crystal, symmetry, functional, remark, result
LiHf2AsS3, No. 11, r²SCAN, -, atomic volume 22 Å^3/atom
AgVCl6, No. 70, r²SCAN+rVV10, -, heat of formation -1.1 eV/atom
RbCuO2, No. 63, r²SCAN+rVV10, -, volumetric mass density 3.98 g/cm^3; E_hull (compound itself excluded from the hull) -61 meV atom⁻¹; cohesive energy Ec 3.82 eV/atom
Fe5SiO8, No. 160, r²SCAN+U, -, heat of formation -1.9 eV/atom
TaNSe, Pmmn, r²SCAN+rVV10, -, theoretical energy gap 0.3 eV
Mg2Ni3O5, No. 12, r²SCAN, -, atomic volume 9 Å^3/atom
Y8P3I8, P-3m1, r²SCAN+rVV10, the magnetic order is undecided, largest atomic magnetic moment 0.34 Bohr magnetons; Js 0.03 T; magnitude of the spin polarization at the Fermi level 25 %; energy by which FM order is favored over the best competing order 0.0 meV per magnetic atom
ScMgGa, No. 189, r²SCAN, -, heat of formation -0.3 eV/atom
GaAl(BO3)2, No. 148, an optimally tuned hybrid (PBE-based), -, SR exact-exchange weight from optimal tuning 32.5 %; quadratic spread of the Wannier function used to tune the functional 0.85 Å²
HfNiOs2, P4/mmm, r²SCAN, -, rigidity modulus 112 GPa; elastic modulus (E) 296 GPa
KAgF2, No. 141, r²SCAN, -, volumetric mass density 4.58 g/cm^3; cohesive energy Ec 3.40 eV/atom
tungsten tetrachloride, No. 43, r²SCAN, -, net spin moment 0.0 Bohr magnetons per atom